GGA-PBEsol gives CdVO₃ in Cmcm a maximum site-projected spin moment of 0.965 μ_B.